First-principles data

At the DFT-HSE06 level, the (100) surface of TaAlB (Cmcm) (6.6 Å film) (remark: doubtful: it includes the strain energy of another functional's geometry) shows a surface energy of 3.07 J/m^2.
According to DFT (LDA), BaTl2MoWO8 (R3m) has a calculated band gap of 3.87 eV.
At the r2SCAN+rVV10 level, Sb substituting for Te (site 1 of 2) in SnTe2 (P63mc) (1 in 16) shows a substitution energy of 0.30 eV.
At the DFT-PBEsol level, the (100) surface plane of MgPd8 (I4/mmm) (12.4 Å slab) shows a DOS near EF (about ±0.2 eV) of 1.411 states/eV per atom.
At the SevenNet-l3i5 (machine-learned potential) level, a neutral O interstitial in hexagonal LaBr3 (P63/m) (24-atom cell, Br-rich) shows a ΔEf of -0.07 eV.
According to PBEsol+DMFT, SrV3O7 (Pmmn) has a largest persistent d-electron local moment in the paramagnet of 1.019 Bohr magnetons and a largest unscreened (instantaneous) d-shell local moment of 1.603 Bohr magnetons.
At the DFT-r2SCAN level, the (100) surface of La2PdO2 (I4/mmm) (9.9 Å film) shows an E_vac − EF of 2.64 eV.
According to DFT-r2SCAN, MgAg2GeSe4 (C2) has an atomic volume of 25.8 A^3/atom.
According to vdW-DF-cx, Y3CoAl3Si2 (P31m) has a DOS near EF (about ±0.4 eV) of 0.359 states/eV per atom.
At the DFT-r2SCAN level, the (100) surface plane of ThCr2Si2-type TbIr2Si2 (8.1 Å slab) shows a magnetic moment of 1.23 μB/atom.
According to DFT-HSE06, CsScMnBr6 (P312) has an a of 6.974 Å, a unit-cell parameter c of 8.213 Å, a crystallographic density Dx of 3.419 g/cm3, a mean nearest-neighbour distance of 2.775 Å and a shortest interatomic distance of 2.659 Å.
According to DFT-r2SCAN, the point defect Co_Ni in MgNiSi (Pnma) (substituted fraction x = 1/8) has an a of 6.360 Å, a b of 3.948 Å, a unit-cell parameter c of 6.694 Å, an average distance from the dopant site to its 4 nearest neighbors of 2.291 Å and a volume change per atom of -0.376 %.
According to r2SCAN+SOC, the (010) surface of Hf3Pt2PdZnIn2 (Amm2) (6.4 Å film) has an E_vac − EF of 4.34 eV.
At the DFT-r2SCAN level, the (100) surface plane of VCo3Ni4 (I4/mmm) (6.9 Å slab) (remark: doubtful) shows a magnetic moment of 0.79 μB/atom.
According to DFT-r2SCAN, the (010) surface plane of Ca3PdCu (P21/m) (8.3 Å slab) has a surface energy of 0.77 J/m^2.
At the DFT-r2SCAN level, the (001) surface plane of AlSn4 (Ccce) (6.6 Å slab) (remark: doubtful: it includes the strain energy of another functional's geometry) shows a surface energy of 0.43 J/m^2.